Calculated properties

Q: What does r2SCAN+rVV10 give for a C atom (in C5H12CuNO; bonded to 3 H and C) of the adsorbed product of the step O-H* + Cu(dmap)2 → O-Cu(dmap)* + Hdmap (dmap = 1-dimethylamino-2-propoxo) on α-cristobalite SiO2(101) with 4.9 single silanols per nm² (coverage 0.61 per nm²) (remark: the product may have lower forms)?
A: The d(C–H) is 1.09 Å, the bond length d(C-C) is 1.52 Å and the z coordinate relative to the highest non-hydrogen atom of the slab without adsorbate is 2.8 Å.

Q: What does PBE0-D3(BJ)//ωB97X-D3(BJ) give for the vapor-phase conversion of Ir(CH2CHCH2)(CO)3 into IrH(CH2CHCH2)(OH)(CO)3 via H2O oxidative addition (remark: the same calculation in ωB97M-V missed its lab check on transition metals' reaction enthalpies)?
A: The ΔHr(T = 298 K) is 79.5 kJ/mol.

Q: What does r²SCAN give for diffusion of the pair of substitutional Ru and a vacancy on Ni sites along the (011) twin boundary in MnP-type NiSi (remark: not checked against measurements)?
A: The activation energy for migration along [100] is 2.57 eV, the activation energy for migration along [01-1] is 2.67 eV, the excess migration barrier over bulk for the easiest direction is -0.44 eV and the migration barrier in the easiest direction minus the bulk's, plus the segregation energy is -0.68 eV.

Task: estimate the r2SCAN with semicore states result for a Zn atom (bonded to 4 O at 1.91 to 2.07 Å) in amorphous InZnO_x (In/Zn = 2/1) (defect-free, quenched sample 4) (remark: such values missed their lab check; a learned potential made the glass).
Answer: electric quadrupole interaction constant C_Q(⁶⁷Zn) -24.3 MHz

Task: estimate the binary-encounter-Bethe (BEB) theory on G0W0 levels//ωB97X-D3(BJ) result for gaseous In(NEtMe)3 (name: tris(ethylmethylamido)indium) (remark: not checked against measurements).
Answer: total cross section for ionization by electron impact at 50 eV 37.8 Å², total cross section for ionization by electron impact at 70 eV 39.9 Å², total cross section for ionization by electron impact at 100 eV 38.8 Å², total cross section for ionization by electron impact at 200 eV 30.9 Å², total cross section for ionization by electron impact at 500 eV 18.2 Å² and total cross section for ionization by electron impact at 1000 eV 11.1 Å²

Q: What does r2SCAN+rVV10 give for the band of the Ge-Si stretch of SiH2 bonded to Cl and Ge (one mode per cell) at the reacting site after the step SiH3Cl(g) → SiH2Cl* + H* (at neighbouring atoms of two dimers in one row (bare Si and bare Ge)) on clean Si(001)-(2×1) surface (2.4 nm² cell) (remark: the product may have lower forms)?
A: The harmonic normal-mode frequency is 355 cm^-1 and the harmonic wavenumber with deuterium substituted for hydrogen is 342 cm^-1.

Q: What does r2SCAN ΔSCF on r2SCAN+rVV10 geometries give for a surface Hf atom (bonded to 6 O, and to F of the adsorbate; 1.0 Å below the adsorbate-free surface's top heavy atom) beside reacted ClF3 (split into ClF2 (on Hf and O) and F (on Hf)) on hydroxylated monoclinic HfO2(001) surface (7.6 bridging OH/nm²) (coverage 0.95 per nm²) (remark: its lab check passed, but had no case like this; its calibration, in a metal, may not carry over; other products may be lower; less sure for a transition metal in a compound)?
A: The EB(Hf 4f7/2) (adsorbate-free surface E_vac = 0, calibrated to one experimental line) is 21.25 eV.

Q: What does r²SCAN give for an O atom (bonded to 1 Ga and 2 Zn; to 1 Ga and 3 Zn without the defect; 3.28 Å from the defect) at an O vacancy (charge +2; the missing O was bonded to 2 Ga and 2 Zn; nearest metals Ga at 1.9 Å, Zn at 2.2 Å, Zn at 2.3 Å, Ga at 3.3 Å and Zn at 3.6 Å) in amorphous GaZnO_x (Ga/Zn = 1/1) (remark: such values missed their lab check; a learned potential made the glass; includes a lasting rearrangement of the glass; the sign means little, as η is near 1)?
A: The C_Q (e²qQ/h) of ¹⁷O is 3.88 MHz and the electric field gradient asymmetry parameter is 0.98.

Task: estimate the HSE06 ΔSCF on r2SCAN geometries result for a nitrogen substitutional on sulfur adjacent to a tungsten substitutional on molybdenum (N_S–W_Mo) in 2H-moly disulfide (2H polytype, at the measured lattice, charge -1, atom: N with 1 W at 2.01 Å and 2 Mo at 2.03 Å, part of the defect) (remark: such values missed their lab check).
Answer: N 1s core-level shift with respect to N_S in the -1 charge state 0.00 eV

Task: estimate the r2SCAN+rVV10 result for a beryllium substitutional on hafnium (Be_Hf) in 1T-hafnium(IV) sulfide (space group #164).
Answer: Bader charge of the Be atom in charge state 0 1.68 e and Bader charge of the Be atom in charge state -2 1.69 e

Task: estimate the r2SCAN+rVV10 result for the reaction AsH3(g) + CH3* → AsH2* + CH4(g) (exchange with a surface group; the molecule's H atom bonds to the surface group's C atom, and the rest of the molecule stays on the surface) at a surface In atom on otherwise clean InAs(110) (a neighbouring As bears H, 1.57 nm² cell) (remark: not checked against measurements).
Answer: energy barrier measured from the adsorbed state 0.88 eV, energy of the transition state above the separated reactants 0.24 eV and backward barrier from the adsorbed products 1.63 eV

Task: estimate the dielectric-dependent range-separated hybrid r2SCAN result for the Cs adatom defect in free-standing monolayer WSe2 (2H phase) (remark: a shallow level, mostly set by the cell's size; depends on the cell's size; such values missed their lab check).
Answer: E(0/+) - E_VBM 1.89 eV, E_CBM - E(0/+) 0.69 eV and position of the +1/0 defect transition level relative to E_vac -3.88 eV

Q: What does r2SCAN+rVV10 give for the reaction TiCl4 → TiCl3* + Cl* (dissociative adsorption) on m-ZrO2(-111) surface, adsorbate-free (1.33 nm² cell) (remark: charges from the smooth valence density)?
A: The transition-state Bader charge of the reacting zirconium atom is 2.66 e, the transition-state Bader charge of the reacting oxygen atom is -1.16 e, the transition-state Bader charge of the reacting titanium atom is 2.13 e and the transition-state Bader charge of the reacting chlorine atom is -0.69 e.

Q: What does HSE06 on r2SCAN geometries give for an O atom (of a hydroxyl; neighbours In at 2.20 Å (which has 6 O), In at 2.24 Å (5 O), In at 2.26 Å (5 O); H at 0.980 Å; 0.98 Å from the defect) at interstitial H (charge +1; as a hydroxyl; nearest metals Zn at 2.5 Å, Ga at 2.6 Å, In at 2.6 Å, In at 2.7 Å and In at 2.7 Å) in amorphous In-Ga-Zn oxide (In:Ga:Zn = 2:3:1) (remark: such values missed their lab check; a learned potential made the glass)?
A: The C_Q (e²qQ/h) of ¹⁷O is -5.25 MHz and the electric field gradient asymmetry parameter is 0.22.

Q: What does PBEsol ΔSCF on r2SCAN+rVV10 geometries give for a surface Zn atom (bonded to 3 O, and to O of the adsorbate; 1.1 Å below the adsorbate-free surface's top heavy atom; one of 2 alike) beside the adsorbed product of the step OH* + AcOH → OAc* + H2O on hydroxylated wurtzite ZnO(0001) with a bridging OH density of 5.6 × 10¹⁴ cm⁻² (coverage 0.92 per nm²) (remark: the slab has an unscreened polarization field; the slab's own field lowers the top's lines by roughly 0.2 eV against the substrate's; its calibration, in a metal, may not carry over; the product may have lower forms)?
A: The EB(Zn 2p3/2) (adsorbate-free surface E_vac = 0, calibrated to one experimental line) is 1024.30 eV.

Q: What does harmonic transition-state theory on rev-vdW-DF2 give for the reaction Zr(CH3O)(MeCp)2(CH3)* + H* → Zr(CH3O)(MeCp)(CH3)* + MeCpH* on Al-terminated D023-ZrAl3(110) (MeCpH: 1-methylcyclopentadiene) (remark: this method missed its lab check on barriers; the path may rise further; only an estimate, as no saddle converged)?
A: The log10 of the forward rate constant in s⁻¹ at 200 °C, per site at unit coverages is -2.7, the log10 of the forward rate constant in s⁻¹ at 300 °C, per site at unit coverages is 0.1, the log10 of the forward rate constant in s⁻¹ at 400 °C, per site at unit coverages is 2.1 and the 300 °C reverse rate constant per site at unit coverages, log10(k/s⁻¹) is -2.7.